DFT results

## HfNbSeTe3 in Pm, monoclinic, neutral niobium-site vacancy (V_Nb), 24-atom supercell, referenced to the pure elements
HSE06+D3(BJ) results
remark: doubtful: it includes the strain energy of another functional's geometry
E_form: 3.1 eV

## SnPtS2Te2 in Pm, monoclinic, neutral interstitial sulfur (S_i), 24-atom supercell, referenced to the pure elements
mBEEF results
remark: doubtful: it includes the strain energy of another functional's geometry
E_form: 1.2 eV

## Zn3Al in P4/mmm, tetragonal, neutral zinc-on-aluminum antisite defect (Zn_Al), 32-atom supercell, Al-rich conditions
BLYP results
remark: doubtful: it includes the strain energy of another functional's geometry
E_form: -0.2 eV

## In5GaPSb5 in Cm, monoclinic, neutral indium-site vacancy (V_In) (site 5 of 5), 36-atom supercell, referenced to the pure elements
GGA-PBEsol results
remark: doubtful
E_form: 1.9 eV

## Mg3Sc2Au2Zn in P-4m2, tetragonal, neutral gold-on-scandium antisite defect (Au_Sc), 32-atom supercell, referenced to the pure elements
MACE-MPA-0 (machine-learned potential) results
E_form: 0.5 eV

## HfPtGe in Pnma, orthorhombic, neutral germanium-site vacancy (V_Ge), 24-atom supercell, referenced to the pure elements
r²SCAN results
E_form: 2.1 eV

## PdAuAg6 in P-6m2, hexagonal, neutral silver-site vacancy (V_Ag) (site 2 of 2), 24-atom supercell, referenced to the pure elements
GGA-PBEsol results
E_form: 1.2 eV

## In3GaPSb3 in R3m, rhombohedral, neutral antimony-site vacancy (V_Sb) (next to 1 Ga and 3 In), 32-atom supercell, referenced to the pure elements
r2SCAN+SOC results
remark: doubtful: it includes the strain energy of another functional's geometry
E_form: 2.2 eV

## Ta2WN3 in P3, neutral Ta vacancy (6-fold site), 36-atom cell, from the pure elements
PET-OMat-S (machine-learned potential) results
E_form: 1.5 eV

## In7GaTe2Se6 in Pm, monoclinic, neutral selenium-site vacancy (V_Se) (site 3 of 6), 32-atom supercell, referenced to the pure elements
rVV10 results
E_form: 2.3 eV

## Au2AgCuIn2 in P-4m2, tetragonal, neutral hydrogen interstitial (H_i), 24-atom supercell, referenced to the pure elements
r2SCAN+SOC results
remark: doubtful: it includes the strain energy of another functional's geometry
E_form: 0.9 eV

## ScZrPd4Ga2 in P-6m2, neutral Zr interstitial, 32-atom cell, from the pure elements
MS1 results
remark: doubtful: it includes the strain energy of another functional's geometry
E_form: 0.4 eV

## Co6GaAl5 in Cmmm, orthorhombic, neutral cobalt-site vacancy (V_Co) (next to 6 Al and 2 Ga), 36-atom supercell, referenced to the pure elements
r²SCAN results
E_form: 0.9 eV

## SrRuGe3 in P63/mmc, hexagonal, neutral interstitial germanium (Ge_i), 30-atom supercell, referenced to the pure elements
PET-OMAD-S (machine-learned potential) results
E_form: 2.8 eV

## Mn2Rh9Cu in P4/mmm, neutral Rh vacancy (site 3 of 4), 48-atom cell, from the pure elements
PET-OMat-S (machine-learned potential) results
E_form: 1.7 eV

## V3MnGa2C2 in P3m1, trigonal, neutral manganese-site vacancy (v_Mn), 32-atom supercell, referenced to the pure elements
r²SCAN results
E_form: 2.4 eV